DFT results

Rh3SnB (space group P4/mbm) | r2SCAN | elongation of the equilibrium shape: 1.01 | flatness of the equilibrium shape: 1 | share of the equilibrium shape on its main form of face: 17 % | mean surface energy of the equilibrium shape: 1.84 J/m² | formation energy of a 5 nm particle: -0.252 eV per atom | sphericity of the equilibrium shape: 0.96
BiInO2 (space group P6_3/mmc) | r²SCAN+rVV10 | elongation of the equilibrium shape: 1.2 | flatness of the equilibrium shape: 1 | mean surface energy of the equilibrium shape: 0.97 J/m² | formation energy of a 5 nm particle: -1.286 eV per atom | sphericity of the equilibrium shape: 0.94
Sc4ZrN5 (space group Immm) | r2SCAN | elongation of the equilibrium shape: 1 | flatness of the equilibrium shape: 1 | mean surface energy of the equilibrium shape: 1.43 J/m² | formation energy of a 5 nm particle: -2.015 eV per atom | sphericity of the equilibrium shape: 0.81
Ta2Sb4O11 (space group P-1) | r2SCAN | elongation of the equilibrium shape: 1.28 | flatness of the equilibrium shape: 1.61 | share of the equilibrium shape on its main form of face: 47 % | mean surface energy of the equilibrium shape: 0.316 J/m² | formation energy of a 5 nm particle: -2.037 eV per atom | sphericity of the equilibrium shape: 0.79
beta-ZnP2 (space group P21/c) | r²SCAN+rVV10 | elongation of the equilibrium shape: 1.13 | flatness of the equilibrium shape: 1.206 | share of the equilibrium shape on its main form of face: 44 % | mean surface energy of the equilibrium shape: 0.84 J/m² | formation energy of a 5 nm particle: -0.177 eV per atom | sphericity of the equilibrium shape: 0.90
Sc4FeGa12 (space group Im-3m) | r2SCAN | elongation of the equilibrium shape: 1 | flatness of the equilibrium shape: 1 | share of the equilibrium shape on its main form of face: 57 % | mean surface energy of the equilibrium shape: 1.129 J/m² | formation energy of a 5 nm particle: -0.329 eV per atom | sphericity of the equilibrium shape: 0.95
LaAg4Cd8 (space group I4/mmm) | r²SCAN+rVV10 | elongation of the equilibrium shape: 1.01 | flatness of the equilibrium shape: 1 | share of the equilibrium shape on its main form of face: 23 % | mean surface energy of the equilibrium shape: 1.062 J/m² | formation energy of a 5 nm particle: -0.013 eV per atom | sphericity of the equilibrium shape: 0.97
O3-type sodium chromium disulfide | r²SCAN+rVV10 | elongation of the equilibrium shape: 1 | flatness of the equilibrium shape: 1.017 | share of the equilibrium shape on its main form of face: 84 % | mean surface energy of the equilibrium shape: 0.70 J/m² | formation energy of a 5 nm particle: -1.168 eV per atom | sphericity of the equilibrium shape: 0.84
Ti2CSe (space group P63/mmc) | r2SCAN | elongation of the equilibrium shape: 1 | flatness of the equilibrium shape: 1.124 | share of the equilibrium shape on its main form of face: 42 % | mean surface energy of the equilibrium shape: 1.52 J/m² | formation energy of a 5 nm particle: -1.055 eV per atom | sphericity of the equilibrium shape: 0.92
bismuth antimonate (space group Pnna) | r²SCAN+rVV10 | elongation of the equilibrium shape: 1.04 | flatness of the equilibrium shape: 1.07 | share of the equilibrium shape on its main form of face: 33 % | mean surface energy of the equilibrium shape: 1.16 J/m² | formation energy of a 5 nm particle: -1.459 eV per atom | sphericity of the equilibrium shape: 0.91
Sc5As2 (space group C2/c) | r2SCAN | elongation of the equilibrium shape: 1.07 | flatness of the equilibrium shape: 1.03 | share of the equilibrium shape on its main form of face: 20 % | mean surface energy of the equilibrium shape: 1.16 J/m² | formation energy of a 5 nm particle: -0.718 eV per atom | sphericity of the equilibrium shape: 0.96
Zr5C3Bi2 (space group R-3m) | r2SCAN | elongation of the equilibrium shape: 1 | flatness of the equilibrium shape: 1.26 | share of the equilibrium shape on its main form of face: 44 % | mean surface energy of the equilibrium shape: 1.348 J/m² | formation energy of a 5 nm particle: -0.621 eV per atom | sphericity of the equilibrium shape: 0.91
Y2W2O7 (space group R3m) | r2SCAN | elongation of the equilibrium shape: 1 | flatness of the equilibrium shape: 1.25
LiCu2F5 (space group Cmcm) | r2SCAN | elongation of the equilibrium shape: 1.2 | flatness of the equilibrium shape: 1.15 | share of the equilibrium shape on its main form of face: 39 % | mean surface energy of the equilibrium shape: 0.357 J/m² | formation energy of a 5 nm particle: -2.084 eV per atom | sphericity of the equilibrium shape: 0.92
Ga2BiP (space group P-4m2) | r²SCAN+rVV10 | elongation of the equilibrium shape: 1 | flatness of the equilibrium shape: 1.08 | share of the equilibrium shape on its main form of face: 55 % | mean surface energy of the equilibrium shape: 0.57 J/m² | formation energy of a 5 nm particle: -0.020 eV per atom | sphericity of the equilibrium shape: 0.94
hexagonal FeInO3 | r²SCAN+rVV10 | elongation of the equilibrium shape: 1.02 | flatness of the equilibrium shape: 1 | share of the equilibrium shape on its main form of face: 39 % | mean surface energy of the equilibrium shape: 1.55 J/m² | formation energy of a 5 nm particle: -1.664 eV per atom | sphericity of the equilibrium shape: 0.95